Relaxed structures from a DFT study of CH2 adsorbed on Ru(0001) precovered with 5.9 C2H5 per nm²

They can include metastable forms and reference structures, such as a clean host or a free molecule. Learned potentials proposed many of the starting structures, and made any amorphous part.

A slab (C13H32Ru64), relaxed in rev-vdW-DF2 with the first 32 atoms held:
109
Lattice="10.8425 0 0 -5.4212 9.3898 0 0 0 25" pbc="T T F"
Ru 0 1.565 6
Ru 2.711 1.565 6
Ru 5.421 1.565 6
Ru 8.132 1.565 6
Ru -1.355 3.912 6
Ru 1.355 3.912 6
Ru 4.066 3.912 6
Ru 6.777 3.912 6
Ru -2.711 6.26 6
Ru 0 6.26 6
Ru 2.711 6.26 6
Ru 5.421 6.26 6
Ru -4.066 8.607 6
Ru -1.355 8.607 6
Ru 1.355 8.607 6
Ru 4.066 8.607 6
Ru 1.355 0.783 8.138
Ru 4.066 0.783 8.138
Ru 6.777 0.783 8.138
Ru 9.487 0.783 8.138
Ru 0 3.13 8.138
Ru 2.711 3.13 8.138
Ru 5.421 3.13 8.138
Ru 8.132 3.13 8.138
Ru -1.355 5.477 8.138
Ru 1.355 5.477 8.138
Ru 4.066 5.477 8.138
Ru 6.777 5.477 8.138
Ru -2.711 7.825 8.138
Ru 0 7.825 8.138
Ru 2.711 7.825 8.138
Ru 5.421 7.825 8.138
Ru 1.36 3.931 10.239
Ru 5.443 6.256 10.238
Ru 0.005 1.574 10.252
Ru 2.72 1.565 10.287
Ru 5.434 1.565 10.277
Ru 8.113 1.571 10.259
Ru -1.359 3.891 10.261
Ru 4.082 3.905 10.286
Ru 6.78 3.898 10.275
Ru -2.732 6.282 10.272
Ru 0.008 6.27 10.258
Ru 2.716 6.263 10.252
Ru -4.065 8.589 10.287
Ru -1.363 8.607 10.282
Ru 1.357 8.626 10.251
Ru 4.088 8.586 10.274
Ru 1.356 0.782 12.319
Ru 4.063 0.79 12.326
Ru 9.487 0.795 12.293
Ru 0.027 3.16 12.305
Ru 2.702 3.166 12.317
Ru 1.358 5.429 12.329
Ru -1.37 5.454 12.283
Ru 4.063 5.493 12.32
Ru 0.016 7.849 12.309
Ru 2.677 7.826 12.318
Ru 6.781 0.733 12.387
Ru 5.4 3.097 12.427
Ru 8.138 3.213 12.37
Ru 6.773 5.478 12.398
Ru -2.652 7.858 12.412
Ru 5.404 7.952 12.488
C 5.435 6.325 13.723
H 4.355 5.812 14.046
H 9.835 0.746 14.111
C 1.284 4.187 14.091
H 2.315 7.939 14.133
C 1.432 8.723 14.082
C 5.306 9.356 14.118
H 0.793 0.682 14.199
H 0.417 3.432 14.206
H 2.189 3.512 14.249
C -2.384 4.393 14.178
H -1.515 5.161 14.176
H 0.529 8.017 14.213
H 7.596 5.047 14.452
C -2.299 7.864 14.546
H 4.141 0.416 14.642
C 5.44 3.098 14.604
H 6.015 2.186 14.804
H 6.102 3.941 14.83
H 5.818 6.391 14.758
H -1.452 7.189 14.752
H -3.185 7.375 14.986
H -1.223 2.858 15.25
C -2.033 9.206 15.207
H 2.489 0.443 15.277
H 3.486 2.431 15.387
C 8.761 3.526 15.413
C 1.202 5.046 15.365
H 0.284 5.653 15.373
H 2.055 5.738 15.415
H 7.864 0.634 15.52
H 3.782 4.18 15.515
C 5.162 8.818 15.549
C 1.576 9.35 15.482
C 4.26 3.19 15.562
H 4.287 8.157 15.628
H 6.104 0.539 15.749
H 7.892 2.899 15.652
H 6.051 8.244 15.842
H -1.623 9.102 16.231
H 10.462 0.249 16.279
H -1.867 4.154 16.297
H 1.21 4.424 16.279
H 1.709 8.572 16.256
H 4.61 3.057 16.605

A slab (C13H32Ru64), relaxed in rev-vdW-DF2 with the first 32 atoms held:
109
Lattice="10.8425 0 0 -5.4212 9.3898 0 0 0 25" pbc="T T F"
Ru 0 1.565 6
Ru 2.711 1.565 6
Ru 5.421 1.565 6
Ru 8.132 1.565 6
Ru -1.355 3.912 6
Ru 1.355 3.912 6
Ru 4.066 3.912 6
Ru 6.777 3.912 6
Ru -2.711 6.26 6
Ru 0 6.26 6
Ru 2.711 6.26 6
Ru 5.421 6.26 6
Ru -4.066 8.607 6
Ru -1.355 8.607 6
Ru 1.355 8.607 6
Ru 4.066 8.607 6
Ru 1.355 0.783 8.138
Ru 4.066 0.783 8.138
Ru 6.777 0.783 8.138
Ru 9.487 0.783 8.138
Ru 0 3.13 8.138
Ru 2.711 3.13 8.138
Ru 5.421 3.13 8.138
Ru 8.132 3.13 8.138
Ru -1.355 5.477 8.138
Ru 1.355 5.477 8.138
Ru 4.066 5.477 8.138
Ru 6.777 5.477 8.138
Ru -2.711 7.825 8.138
Ru 0 7.825 8.138
Ru 2.711 7.825 8.138
Ru 5.421 7.825 8.138
Ru 6.772 3.905 10.249
Ru 5.447 6.253 10.225
Ru 0.007 1.578 10.252
Ru 2.718 1.566 10.293
Ru 5.434 1.569 10.284
Ru 8.113 1.574 10.268
Ru -1.365 3.901 10.271
Ru 1.36 3.928 10.253
Ru 4.08 3.9 10.285
Ru -2.732 6.272 10.264
Ru 0.001 6.26 10.264
Ru 2.718 6.263 10.252
Ru -4.065 8.589 10.28
Ru -1.363 8.607 10.281
Ru 1.357 8.625 10.251
Ru 4.089 8.58 10.271
Ru 1.346 0.783 12.317
Ru 4.067 0.786 12.332
Ru 9.487 0.769 12.276
Ru 0.013 3.171 12.302
Ru 2.704 3.168 12.329
Ru 1.364 5.433 12.329
Ru -1.391 5.476 12.302
Ru 4.084 5.494 12.318
Ru 0.018 7.836 12.306
Ru 2.682 7.82 12.316
Ru 6.782 0.714 12.388
Ru 5.419 3.11 12.421
Ru 8.156 3.152 12.377
Ru 6.778 5.483 12.362
Ru -2.654 7.853 12.407
Ru 5.423 7.924 12.491
C 5.502 6.288 13.742
H 9.8 0.646 14.109
C 1.375 4.269 14.139
H 4.43 5.787 14.057
H 2.328 7.931 14.127
C 1.444 8.719 14.086
C 5.303 9.313 14.125
H 0.758 0.675 14.199
H 0.542 8.014 14.212
H 0.494 3.579 14.312
H 2.26 3.556 14.258
H -1.312 5.249 14.444
H 4.162 0.55 14.528
C 8.673 3.217 14.481
C -2.27 7.975 14.528
C 5.465 3.093 14.603
H -1.256 2.635 14.695
H 5.957 2.132 14.796
H 6.207 3.878 14.793
H 5.891 6.365 14.774
H -1.421 7.315 14.765
H 7.85 2.682 14.974
C -2.022 4.617 15.044
H -3.153 7.505 14.99
H -2.977 5.16 15.074
C -2.01 9.35 15.118
H 2.508 0.581 15.176
H 2.335 5.818 15.344
C 1.434 5.189 15.373
H 0.563 5.859 15.406
H 7.887 0.607 15.542
H 3.506 2.562 15.468
H 3.898 4.295 15.529
C 1.599 9.325 15.493
C 4.325 3.285 15.589
H 4.327 8.089 15.644
C 5.177 8.781 15.561
H 6.13 0.512 15.773
H -4.757 8.242 15.862
H -1.586 4.63 16.064
H -1.577 9.3 16.138
H 10.445 0.214 16.282
H 1.452 4.607 16.313
H 1.733 8.535 16.254
H 4.705 3.165 16.623

A slab (C13H32Ru64), relaxed in rev-vdW-DF2 with the first 32 atoms held:
109
Lattice="10.8425 0 0 -5.4212 9.3898 0 0 0 25" pbc="T T F"
Ru 0 1.565 6
Ru 2.711 1.565 6
Ru 5.421 1.565 6
Ru 8.132 1.565 6
Ru -1.355 3.912 6
Ru 1.355 3.912 6
Ru 4.066 3.912 6
Ru 6.777 3.912 6
Ru -2.711 6.26 6
Ru 0 6.26 6
Ru 2.711 6.26 6
Ru 5.421 6.26 6
Ru -4.066 8.607 6
Ru -1.355 8.607 6
Ru 1.355 8.607 6
Ru 4.066 8.607 6
Ru 1.355 0.783 8.138
Ru 4.066 0.783 8.138
Ru 6.777 0.783 8.138
Ru 9.487 0.783 8.138
Ru 0 3.13 8.138
Ru 2.711 3.13 8.138
Ru 5.421 3.13 8.138
Ru 8.132 3.13 8.138
Ru -1.355 5.477 8.138
Ru 1.355 5.477 8.138
Ru 4.066 5.477 8.138
Ru 6.777 5.477 8.138
Ru -2.711 7.825 8.138
Ru 0 7.825 8.138
Ru 2.711 7.825 8.138
Ru 5.421 7.825 8.138
Ru 2.718 1.576 10.244
Ru 2.722 6.251 10.217
Ru 5.436 1.537 10.257
Ru 8.139 1.544 10.259
Ru -0.011 1.562 10.289
Ru -1.358 3.897 10.265
Ru 1.382 3.934 10.268
Ru 4.054 3.945 10.286
Ru 6.796 3.919 10.251
Ru -2.709 6.267 10.285
Ru 0.026 6.254 10.272
Ru 5.418 6.252 10.29
Ru -4.057 8.604 10.253
Ru -1.367 8.6 10.278
Ru 1.36 8.592 10.271
Ru 4.059 8.613 10.282
Ru 1.383 0.796 12.303
Ru 4.055 0.793 12.311
Ru 0.021 3.127 12.312
Ru 5.437 3.093 12.264
Ru 8.126 3.085 12.318
Ru -1.332 5.45 12.289
Ru 6.75 5.48 12.343
Ru 2.709 7.814 12.336
Ru 5.45 7.849 12.308
Ru -0.036 7.869 12.343
Ru 6.791 0.83 12.354
Ru 9.52 0.767 12.404
Ru 2.726 3.066 12.359
Ru -2.671 7.812 12.387
Ru 1.291 5.429 12.485
Ru 4.152 5.482 12.513
C 2.69 6.196 13.766
C 2.808 1.811 14.088
C 6.712 2.116 14.084
C 0.062 4.779 14.133
H -1.091 4.954 14.088
H 2.622 7.397 14.064
H 1.908 1.121 14.246
H 3.692 1.061 14.16
H 5.815 2.838 14.151
H 0.075 3.629 14.218
H 6.571 5.161 14.202
H 7.596 2.833 14.26
C 5.441 5.454 14.304
H -0.669 7.653 14.339
C -1.812 7.615 14.372
C 9.869 0.513 14.537
H -2.027 6.561 14.599
H 5.348 9.275 14.646
H 5.073 4.551 14.816
H 2.728 5.849 14.811
H 5.95 7.499 14.838
H 3.604 9.246 14.801
H 5.66 0.689 15.342
C 5.452 6.623 15.281
C 6.571 1.3 15.381
H 9.243 2.449 15.415
C 2.934 2.585 15.406
H 3.861 3.175 15.431
H 7.417 0.617 15.519
H 0.139 2.12 15.513
H 2.097 3.28 15.521
C -0.854 1.65 15.551
C 0.344 5.252 15.568
H 0.292 6.348 15.63
H 4.44 6.928 15.585
C -2.222 8.425 15.61
H -3.286 8.704 15.603
H -1.64 9.346 15.734
H 1.342 4.954 15.912
H 6.017 6.371 16.198
H 2.935 1.911 16.282
H 6.512 1.957 16.268
H -0.39 4.833 16.279
H -2.051 7.823 16.521
H 9.862 1.261 16.579

A slab (C12H30Ru64), relaxed in rev-vdW-DF2 with the first 32 atoms held:
106
Lattice="10.8425 0 0 -5.4212 9.3898 0 0 0 25" pbc="T T F"
Ru 0 1.565 6
Ru 2.711 1.565 6
Ru 5.421 1.565 6
Ru 8.132 1.565 6
Ru -1.355 3.912 6
Ru 1.355 3.912 6
Ru 4.066 3.912 6
Ru 6.777 3.912 6
Ru -2.711 6.26 6
Ru 0 6.26 6
Ru 2.711 6.26 6
Ru 5.421 6.26 6
Ru -4.066 8.607 6
Ru -1.355 8.607 6
Ru 1.355 8.607 6
Ru 4.066 8.607 6
Ru 1.355 0.783 8.138
Ru 4.066 0.783 8.138
Ru 6.777 0.783 8.138
Ru 9.487 0.783 8.138
Ru 0 3.13 8.138
Ru 2.711 3.13 8.138
Ru 5.421 3.13 8.138
Ru 8.132 3.13 8.138
Ru -1.355 5.477 8.138
Ru 1.355 5.477 8.138
Ru 4.066 5.477 8.138
Ru 6.777 5.477 8.138
Ru -2.711 7.825 8.138
Ru 0 7.825 8.138
Ru 2.711 7.825 8.138
Ru 5.421 7.825 8.138
Ru 1.359 3.931 10.245
Ru 1.364 8.625 10.248
Ru 0.004 1.574 10.262
Ru 2.718 1.568 10.285
Ru 5.435 1.569 10.277
Ru 8.117 1.571 10.255
Ru -1.354 3.89 10.262
Ru 4.085 3.91 10.286
Ru 6.784 3.888 10.276
Ru -2.721 6.281 10.259
Ru 0.013 6.273 10.256
Ru 2.729 6.258 10.262
Ru 5.431 6.256 10.259
Ru -4.062 8.596 10.265
Ru -1.368 8.606 10.28
Ru 4.082 8.591 10.271
Ru 1.36 0.766 12.316
Ru 4.069 0.788 12.328
Ru 9.493 0.784 12.306
Ru 0.022 3.156 12.32
Ru 2.706 3.174 12.322
Ru 1.359 5.426 12.34
Ru -1.362 5.461 12.278
Ru 4.089 5.515 12.318
Ru 6.765 5.487 12.319
Ru 2.707 7.809 12.333
Ru 0.02 7.853 12.307
Ru 6.789 0.737 12.381
Ru 5.387 3.14 12.422
Ru 8.141 3.212 12.374
Ru -2.672 7.854 12.403
Ru 5.405 7.904 12.385
C 1.24 4.175 14.097
C -2.501 4.492 14.111
H -1.627 5.262 14.136
C 1.44 8.747 14.08
C 5.285 9.235 14.097
H 9.848 0.64 14.17
H 0.366 3.415 14.207
H 2.309 7.955 14.156
H 0.531 8.057 14.226
H 0.773 0.513 14.278
H 2.137 3.5 14.273
H 7.458 5.177 14.315
C -2.282 7.877 14.532
H 4.112 0.46 14.608
C 5.364 3.293 14.588
H -1.412 7.226 14.722
H 6.033 2.446 14.796
H 5.929 4.213 14.79
H -3.145 7.365 14.988
C -2.036 9.226 15.188
H 2.472 0.438 15.287
H -1.364 3.07 15.329
H 0.199 5.641 15.347
H 4.159 7.842 15.345
C 7.002 0.058 15.443
H 3.477 2.469 15.392
C 8.59 3.713 15.415
C 1.122 5.042 15.364
H 1.968 5.743 15.429
C 5.092 8.421 15.39
H 7.9 0.69 15.464
H 3.647 4.237 15.528
H 5.911 7.704 15.532
H 6.133 0.697 15.648
C 4.194 3.284 15.561
H 7.733 3.072 15.653
H -1.594 9.129 16.2
H -2.099 4.401 16.267
H 1.115 4.427 16.282
H 1.656 8.713 16.267
H 5.054 9.077 16.279
H 4.568 3.171 16.597
